GaAl7N8 in Cm, Sn on Al's site, an ordered alloy, on the 4b site with 4 N neighbours at a mean 1.89 Å | r²SCAN (remark: this charge state isn't settled) | d_min(Sn–N), q = 0: 2.10 Å | displacement of Sn from the lattice site in charge state 0: 0.15 Å | d_min(Sn–N), q = -1: 2.14 Å | displacement of Sn from the lattice site in charge state -1: 0.11 Å
molecule of O2 occupying an interstice of a low-density amorphous InGaZnO4 network (mass density 5.53 g/cm³), adjacent to a void, where the charge 0 state is a triplet O2 molecule with one O bound to Zn (2.38 Å) and one bound to no metal | HSE06 (relaxed in HSE06) (remark: a learned potential made the glass; not checked against measurements, and a related check on crystals missed; one site in one model) | (0/2-) level's depth below the conduction band minimum: 0.39 eV | (0/-) level's depth below the conduction band minimum: 0.57 eV | (-/2-) level's depth below the conduction band minimum: 0.21 eV
K + Cd system (two neutral atoms in free space), energies in the center-of-mass system, collision at zero impact parameter, lowest state found | scalar-relativistic MP2 (remark: not checked against measurements) | closest-approach distance at 1 eV: 2.569 Å | closest-approach distance at 3 eV: 2.183 Å | closest-approach distance at 10 eV: 1.752 Å | closest-approach distance at 30 eV: 1.410 Å | closest-approach distance at 100 eV: 1.081 Å | closest-approach distance at 300 eV: 0.823 Å
an N dangling bond (backed by two Si) with added H near the interface of SiO2 on Si3N4, 3.7 Å into the amorphous Si3N4 from interface 2 | r²SCAN (remark: one site in one model; a lower structure may be missing; not checked against measurements) | passivation energy with respect to molecular H2 for EF at midgap of amorphous Si3N4 (exothermic < 0): -1.40 eV
the reaction H2* → 2 H* on Rh(111) precovered with 7.0 Cl per nm², 1.01 nm² cell | r2SCAN+rVV10//rev-vdW-DF2 (remark: the same calculation in rev-vdW-DF2 missed its lab check on clean surfaces' barriers; the slab's lower magnetic state isn't used; it binds differently on the clean surface) | change in transition-state energy from the clean surface, with both energies relative to the gas: 0.70 eV
the reaction NHN* → N2* + H* on Ir(111) | rev-vdW-DF2 (remark: not checked against measurements) | reaction energy with each species adsorbed separately: -0.97 eV
*CH2OH → *CH2 + *OH on β-Mo2N(001) (Mo/N-terminated) | rev-vdW-DF2 (remark: not checked against measurements; the program warned about an electronic state) | reaction energy with each species adsorbed separately: -1.06 eV
otherwise H-covered Si(110), reaction BCl3(g) → BCl2* + Cl* (dissociative adsorption) at two bonded surface atoms (bare Si and bare Si), 1.25 nm² cell | rev-vdW-DF2//r2SCAN+rVV10 (remark: r2SCAN+rVV10 missed its lab check on barriers; a barrierless path may exist) | surface reaction barrier from the adsorbed reactant, E_act: 0.03 eV | ΔETS with reactants at infinite separation as reference: -0.32 eV | backward reaction barrier: 1.79 eV | energetic span δE, max(Ej − Ei) with state j after state i: 0.03 eV
one ruthenium atom incorporated on the nickel sublattice of NiSi at 1.6 Å below the Ni/Si-terminated (010) face, unit cell with b < a < c | rev-vdW-DF2 | signed vertical distance of Ru above the clean slab's top atoms: -1.51 Å | Ru offset from the lattice site: 0.14 Å | nearest-neighbor Ru–Si distance: 2.32 Å | nearest-neighbor Ru–Ni distance: 2.69 Å | Bader charge on Ru: -1.05 e | maximum host-atom displacement: 0.15 Å
clean (0001) surface of ruthenium, Cl atom (in Cl3OW; bonded to W, and to 2 Ru of the surface) of reacted WOCl4 (split into Cl3OW (on Ru) and Cl (on Ru)), coverage = 0.99/nm2 | r2SCAN ΔSCF on r2SCAN+rVV10 geometries (remark: not checked against measurements; other products may be lower) | ΔBE(Cl 2p3/2) vs. Cl bonded to W in WOCl4(g) (adsorbate-free surface work function Φ added): -2.27 eV | initial-state term of ΔEB(Cl 2p3/2) relative to Cl attached to W in WOCl4 gas, after adding the work function Φ of the adsorbate-free surface: 0.44 eV | electronic relaxation part of the work-function-corrected chlorine 2p3/2 XPS shift vs. Cl attached to W in WOCl4 vapour (Φ of the adsorbate-free surface added): -2.71 eV
copper dialuminide (CuAl2) in I4/mcm, freestanding (110) thin film (t = 1.84 nm), 17 atomic planes, both surfaces truncated at the Al plane 1.35 Å above the next Al plane | PBEsol on rescaled r2SCAN geometries | density of states at the Fermi level: 0.360 states/(eV atom)
an N vacancy near the interface of Al2O3 on GaN(0001), 1.5 Å into the GaN from interface 1, the Ga face, (0001), of GaN against Al2O3 | r²SCAN (remark: one site in one model; one charge is only metastable; the defect moves or rebonds away from this site; includes a wider rearrangement of the stack; the same calculation in HSE06 missed its lab check) | +1/0 CTL relative to the GaN VBM: 3.20 eV | +1/-1 CTL relative to the GaN VBM: 2.68 eV